Simulation summary

| crystal | space group | system | functional | result |
|---|---|---|---|---|
| Ir₃Cr | Pmmn | neutral Va(Ir) (site 1 of 2), supercell size: 32 atoms, chemical potential limit: Cr-rich | r2SCAN+rVV10 | formation energy 1.35 eV |
| K₅RbAs₂ | P3m1 | neutral Va(K) (next to 3 As, 3 K and 3 Rb), 24 atoms per supercell, pure elements as reference | PET-OMat-S+D3(BJ) (machine-learned potential) | formation energy 1.06 eV |
| NiPd₃Si₄ | Pm | - | PBEsol | E_form -0.60 eV/atom |
| SnRu₄La₄GeSi₂ | I4mm | - | MACE-MPA-0 (machine-learned potential) | modulus of rigidity (Hill average) 34.67 GPa; aggregate Young's modulus Y (VRH) 86.08 GPa; maximum zone-centre vibrational frequency of the computational cell 304.8 cm-1; mixing energy relative to La₂Ru₂GeSi and La₂Ru₂SnSi in the P4mm structure 6.885 meV atom⁻¹; VRH Poisson's ratio 0.241; longitudinal acoustic velocity (polycrystalline average) 3.721 km s⁻¹ |